DFT results

Compound & Space group & Method & Result \\
\hline
Na$_{3}$RaAs$_{2}$ & Immm, no. 71 & r²SCAN+rVV10 & energy above the convex hull 40 meV/atom; cohesive energy 2.59 eV/atom; ρ$_{calc}$ 4.40 g/cm³; ΔH$_{f}$ (incl. SOC) -0.730 eV/atom \\
Cs$_{2}$LaPu$_{3}$O$_{12}$ & C2/m, no. 12 & r²SCAN+U & mean Bader effective charge Q$_{B}$ of Cs 0.91 e; mean Bader effective charge Q$_{B}$ of La 2.22 e; mean Bader effective charge Q$_{B}$ of Pu 2.74 e; mean Bader effective charge Q$_{B}$ of O -1.02 e \\